HSE06-D3(BJ)//r²SCAN+rVV10 gives the etch step (*Si)3Si(NH2) + HF(g) → (*Si)2SiF(NH2) + *SiH (HF breaking the Si-Si back bond) on (111)-oriented silicon in which every top surface atom carries one H atom (computational cell spanning 1.15 nm² in the surface plane) (remark: its k-points omit Γ, so the gap may be too wide) a calculated HOMO–LUMO gap of the thin slab before the step, including surface states of 1.85 eV, an E_HOMO − E_vac of the slab before reaction of -5.04 eV, an E_LUMO (slab, before reaction, vs. vacuum) of -3.19 eV, a calculated HOMO–LUMO gap of the thin slab at the transition state, including surface states of 1.84 eV and a calculated Eg of the thin slab with adsorbed products, surface states included of 1.82 eV.
HSE06-D3(BJ)//r²SCAN+rVV10 gives the etch step (*O)2SiF2 + HF(g) + iPrOH(g) → (*O)SiF3 + *OH + CH3(CH(CH3)(OH))(g) (HF breaking the Si-O back bond, with iPrOH as the proton's relay; once the site has reacted with 1 HF) on a-SiO2 surface with OH coverage of 4.1 nm⁻² (Si site, starting coordination 2 F (1.57, 1.58 Å) + 2 O (1.60, 1.61 Å), rupture of the 1.61 Å bond, lateral cell area 1.45 nm²) (remark: one patch of a glass that a learned potential made; one site of one small amorphous model; the surface is metastable, as it has a lower form) a calculated HOMO–LUMO gap of the thin slab before the step, including surface states of 7.42 eV, an E_HOMO − E_vac of the slab before reaction of -8.96 eV, an E_LUMO (slab, before reaction, vs. vacuum) of -1.54 eV, a calculated band gap Eg of the thin slab after reaction (surface states included, any gas-phase product removed) of 7.52 eV, a top of the slab's occupied states relative to vacuum at the end of the step, with any evolved gas removed of -9.27 eV and a lowest unoccupied energy level of the slab relative to vacuum after the reaction step and removal of any gaseous product of -1.75 eV.
HSE06-D3(BJ)//r²SCAN+rVV10 gives the etch step (*N)2(*NH)Si(NH2) + H2O(g) → (*N)(*NH)Si(NH2)(OH) + *NH (H2O breaking the Si-N back bond (to *N)) on amorphous Si3N4 with 4.3 NH2 and 4.3 NH per nm² (at the Si that starts bonded to N at 1.71, N at 1.71, N at 1.81 and N at 1.85 Å, whose 1.85 Å bond breaks, 1.16 nm² cell) (remark: one patch of a glass that a learned potential made; one site of one small amorphous model; the surface is metastable, as it has a lower form) a calculated HOMO–LUMO gap of the thin slab before the step, including surface states of 4.34 eV, an E_HOMO − E_vac of the slab before reaction of -5.17 eV, an E_LUMO (slab, before reaction, vs. vacuum) of -0.83 eV and a calculated HOMO–LUMO gap of the thin slab at the transition state, including surface states of 4.52 eV.